We ran r²SCANh on triclinic Ag16Hg7RuSi8O32 (#1) and found that its E_f is -1.24 eV/atom.
We ran DFT (r2SCAN) on a neutral missing magnesium atom in monoclinic Mg3TeSe2 (#9) and found that its total magnetic moment difference (cell with one vacancy minus perfect cell) is 0.00 μ_B.